{"compound": "an In vacancy near the interface of Al2O3 on In0.5Ga0.5As(110)", "system": "7.0 Å into the In0.5Ga0.5As from interface 2, the lower (110) face of In0.5Ga0.5As against Al2O3, at a site bonded to 4 As", "method": "HISS", "remark": "one site in one model; the same calculation in HSE06 missed its lab check", "effective correlation energy U for defect charge q = -1 [eV]": 0.20, "effective correlation energy U for defect charge q = -2 [eV]": 0.09}
{"compound": "Al4AsSb3", "space_group": "P-43m, no. 215", "system": "In_Al, alloy with ordered site occupancies", "method": "r²SCAN+rVV10 with HSE06 band edges", "sole stable charge state [e]": 0.00}
{"compound": "NTa", "space_group": "P-62m, no. 189", "system": "bound I–vacancy pair, with the vacancy on the N site,, iodine with 5 Ta and 6 N in its coordination shell", "method": "r2SCAN meta-GGA", "shortest iodine-tantalum distance [Å]": 2.39, "shortest iodine-nitrogen distance [Å]": 2.81, "I offset from the closest perfect-lattice N position (a vacancy) [Å]": 0.32}
{"compound": "Ni (301) surface", "space_group": "Fm-3m, no. 225", "system": "off-cut from (100), not reconstructed", "method": "r²SCAN+rVV10 on rescaled PBEsol geometries", "remark": "not checked against measurements", "surface formation energy [J/m2]": 3.02, "expt.": "Ni (Fm-3m): mean surface energy 2.28 J/m²"}
{"compound": "bixbyite In2O3", "system": "P_i, charge state +5, free-carrier scattering neglected, defect concentration 1 × 10²⁰ cm⁻³", "method": "r²SCAN + T-matrix and Boltzmann transport", "remark": "this method missed its lab check on dopants that give free carriers; the defect's scattering is probably a little low; rough, as an atom is too loosely held to be harmonic", "κph at 300 K for a 20 nm phonon-boundary scattering length [W/m·K]": 2.52, "κph at 300 K for a 100 nm phonon-boundary scattering length [W/m·K]": 3.10, "κph at 300 K for a 1000 nm phonon-boundary scattering length [W/m·K]": 4.02}
{"compound": "BeO", "space_group": "P63mc, no. 186", "system": "B4 structure", "method": "r2SCAN meta-GGA", "q_Bader(Be), 4-fold O-coordinated site [e]": 1.73, "q_Bader(O), 4-fold Be-coordinated site [e]": -1.73}
{"compound": "gaseous Ru(SiH2ClO)ClF4", "method": "ωB97M-V//ωB97X-D3(BJ)", "remark": "spin-contaminated; a species has a lower, rearranged form", "spin multiplicity M of the ground electronic state": 3}
{"compound": "CaF2", "space_group": "Fm-3m, no. 225", "system": "V_F-Y_Ca associate, ground-state configuration in each charge state", "method": "r2SCAN meta-GGA", "remark": "not checked against measurements", "lowest principal value of the force dipole tensor at defect charge q = 0 (positive when it dilates the crystal) [eV]": 1.5, "intermediate eigenvalue of the elastic dipole tensor in charge state 0 (positive for lattice expansion) [eV]": 1.5, "largest principal value of the elastic dipole tensor in charge state 0 (positive for lattice expansion) [eV]": 2.1}
{"compound": "anatase TiO2(001) hydroxylated to 4.7 terminal OH groups/nm²", "system": "C atom (in C3H6O; bonded to O and 2 C, and to O of the surface) of reacted acetone (turned into C3H7O2 (with OH from the slab, on Ti)), coverage 0.78 × 10¹⁴ cm⁻²", "method": "r²SCAN+rVV10", "remark": "the real surface's full reconstruction is left out; other products may be lower", "internuclear distance of the carbon-oxygen bond [Å]": 1.43, "d_min(C–C) [Å]": 1.51, "largest bonded C–C distance [Å]": 1.52, "d(C–O_surf) [Å]": 1.42, "vertical position with respect to the top non-H surface atom prior to adsorption [Å]": 1.4}
{"compound": "Al2O3", "space_group": "R-3c, no. 167", "system": "mode I cleavage on (10-14), corundum-type structure, a cut that shares one atomic plane's atoms between the two sides, with O outermost on both sides", "method": "r2SCAN meta-GGA", "remark": "not checked against measurements; this cut was chosen for its relaxed work, and a flat one may break fewer bonds", "ideal work of separation W_sep to create two unrelaxed surfaces [J/m2]": 6.86, "peak tensile stress in unrelaxed cleavage [GPa]": 46.4, "opening displacement at peak traction [Å]": 0.49, "rigid separation energy per cut bond [eV]": 1.78}
{"compound": "non-crystalline In-Ga oxide of metal composition In:Ga = 2:1", "system": "Ga atom (neighbours O at 1.89, 1.89, 1.94, 2.04 and 2.04 Å; nearest metal Ga at 3.08 Å; 3.77 Å from the defect) at interstitial H (charge +1; as a hydroxyl; nearest metals In at 2.6 Å, In at 2.8 Å, In at 2.8 Å, Ga at 3.3 Å and In at 3.6 Å)", "method": "r2SCAN meta-GGA", "remark": "not checked against measurements; a learned potential made the glass; without the cell's charged background, about 0.2 eV higher per unit of positive charge; with the core hole its sign may differ", "Ga 1s BE shift (initial state only) vs. mean Ga BE of the defect-free film [eV]": 0.12, "Ga 1s binding energy shift in the initial-state approximation, relative to the same atom without the defect [eV]": -0.30}
{"compound": "the reaction Pt(cyclo[CCHCHCHCH])* → Pt* + cyclo[CCHCHCHCH]* on Pt(111)", "method": "harmonic transition-state theory on optB88-vdW//rev-vdW-DF2", "remark": "the same calculation in rev-vdW-DF2 missed its lab check on barriers; an adsorbate's ring lies on the surface, and has nearly left its metal; the saddle has no imaginary mode on a rigid slab", "decadic logarithm of the forward rate coefficient in s⁻¹ at 200 °C": 3.5, "decadic logarithm of the forward rate coefficient in s⁻¹ at 300 °C": 5.2, "decadic logarithm of the forward rate coefficient in s⁻¹ at 400 °C": 6.4}
{"compound": "gaseous Mo(OOH)I3", "method": "PW6B95-D3(BJ)//ωB97X-D3(BJ)", "remark": "the singlet is spin-contaminated, so the true gap may be twice this", "ΔE(triplet → singlet) [kJ/mol]": 29.7}
{"compound": "amorphous In-Ga-Zn oxide (In:Ga:Zn = 3:2:1)", "system": "In atom (bonded to 5 O; to 6 O without the defect; 2.33 Å from the defect) at an O vacancy (charge +2; the missing O was bonded to 3 In and 1 Zn; nearest metals In at 2.3 Å, In at 2.3 Å, Zn at 2.5 Å, In at 2.5 Å and Ga at 3.4 Å)", "method": "r2SCAN meta-GGA", "remark": "such values missed their lab check, which had only other elements; a learned potential made the glass; includes a lasting rearrangement of the glass", "¹¹⁵In quadrupolar coupling constant C_Q [MHz]": 156, "asymmetry parameter η of the electric field gradient tensor": 0.30}
{"compound": "clean (10-10) facet of AlN", "system": "ordered monolayer of the carboxylic acid C7H6O2 (R-COOH → RCOO* + H*, R = phenyl, H* on a surface anion), surface density 4.32 molecules per nm², 2 in each cell", "method": "rev-vdW-DF2", "remark": "this kind of calculation missed its lab check; such tilts were far too large", "avg. tail tilt vs. surface normal [degrees]": 25}
{"compound": "hydroxylated (0001) slab of hexagonal La2O3 (OH coverage: 10.0 nm⁻²)", "system": "surface O atom (bonded to 5 La; 3.3 Å below the adsorbate-free surface's top heavy atom) beside the adsorbed product of the step O-AlCl2* + H2O → O-AlCl(OH)* + HCl (earlier: AlCl3 monomer binds at O-H and loses Cl as HCl), coverage 0.83 × 10¹⁴ cm⁻²", "method": "PBEsol ΔSCF on r²SCAN+rVV10 geometries", "remark": "its lab check passed, but had no case like this; one of several forms of this termination; the surface is metastable, as it has a lower form; the product may have lower forms; a little less sure, as it converged slowly", "EB(O 1s) (adsorbate-free surface E_vac = 0, calibrated to one experimental line) [eV]": 531.88}
{"compound": "gaseous GaCl(NH2)2", "system": "name: diamidochlorogallium", "method": "binary-encounter-Bethe (BEB) theory on Hartree-Fock orbitals with an ωB97M-V threshold", "remark": "this method missed its lab check", "total electron ionization (EI) cross-section maximum [Å²]": 10.8}
{"compound": "N2O(ads) → N2(ads) + O(ads) on MeCp-covered Rh(111) (1.9 MeCp/nm²)", "system": "surface cell area 1.57 nm²", "method": "harmonic transition-state theory on RPBE//rev-vdW-DF2", "remark": "the reactant is unbound in this method, so this means little", "decadic logarithm of the forward rate coefficient in s⁻¹ at 200 °C": 13.0, "decadic logarithm of the forward rate coefficient in s⁻¹ at 300 °C": 13.1, "decadic logarithm of the forward rate coefficient in s⁻¹ at 400 °C": 13.1}
{"compound": "isolated Ti adatom on the bare GaAs(110) surface", "method": "rev-vdW-DF2", "remark": "the same calculation in r2SCAN+rVV10 missed its lab check on barriers; the search for paths was incomplete; the adatom is metastable, as it's lower once it enters or rearranges the surface; it may sink or react before it hops; a saddle lies slightly off the traced path; it lies within the top layers, so is no ordinary adatom; relaxed in another spin state, of nearly the same energy; assumes that the spin changes freely along the path; functionals disagree on its spin", "adatom migration barrier for hopping in the second most favourable direction [eV]": 1.187}
{"compound": "H-precovered InN(0001), reaction site excepted", "system": "reaction C2H5* + H* → C2H6(g) (recombinative desorption) at two neighbouring top atoms (In-C2H5 and In-H), θ(H) = 3/4, in-plane cell area 1.30 nm²", "method": "rev-vdW-DF2//r²SCAN+rVV10", "remark": "not checked against measurements; its electronic state is in doubt", "energy of reaction to the separated products [eV]": 0.25, "pre-desorption reaction energy (to adsorbed products) [eV]": -0.04, "energy needed to release the adsorbed product into the gas phase [eV]": 0.29}
{"compound": "amorphous 1:4:1 indium-gallium-zinc oxide", "system": "quenched structure 5, no defects", "method": "LAK ΔSCF on r²SCAN geometries", "remark": "such values missed their lab check; a learned potential made the glass", "change in the mean O 1s − In 3d binding energy difference relative to crystalline In2O3 [eV]": 0.11, "shift in the mean binding-energy separation (O 1s minus Ga 2p) with respect to crystalline β-Ga2O3 [eV]": -0.23, "change in the mean O 1s − Zn 2p binding energy difference relative to crystalline ZnO [eV]": -0.20}
{"compound": "gaseous AsMe2(OSiMe3)", "system": "name: dimethyl(trimethylsiloxy)arsine", "method": "ωB97M-V//ωB97X-D3(BJ)", "remark": "not checked against measurements; the ion is at best metastable", "adiabatic electron affinity (anion is a weakly bound complex of fragments) [eV]": -0.30, "anion vertical detachment energy (anion consists of loosely bound fragments) [eV]": 1.96}
{"compound": "gas-phase protolysis Cu(P(CH3)3)Cp + HCl → Cu(P(CH3)3)Cl + CpH", "method": "transition-state theory with Eckart tunneling on ωB97M-V//ωB97X-D3(BJ)", "remark": "this method missed its lab check on rates", "log10 of the reaction efficiency k/k_coll at 100 °C in the high-pressure limit": -5.5, "log10 of the reaction efficiency k/k_coll at 200 °C in the high-pressure limit": -5.3, "log10 of the reaction efficiency k/k_coll at 300 °C in the high-pressure limit": -5.2, "log10 of the reaction efficiency k/k_coll at 400 °C in the high-pressure limit": -5.1}
{"compound": "protonolysis reaction IrCl(CO)3 + CH3CH(CH3)OH → Ir(CH3CH(CH3)O)(CO)3 + HCl in the gas phase", "method": "collision-limit rate theory on PBE0-D3(BJ)//ωB97X-D3(BJ)", "remark": "the same calculation in ωB97M-V missed its lab check on rates; no saddle was found, and the real rate may be far lower", "upper limit to log₁₀ k at 100 °C (high-pressure limit, k in cm³ molecule⁻¹ s⁻¹)": -23.4, "upper limit to log₁₀ k at 200 °C (high-pressure limit, k in cm³ molecule⁻¹ s⁻¹)": -20.8, "upper limit to log₁₀ k at 300 °C (high-pressure limit, k in cm³ molecule⁻¹ s⁻¹)": -19.1, "upper limit to log₁₀ k at 400 °C (high-pressure limit, k in cm³ molecule⁻¹ s⁻¹)": -17.8}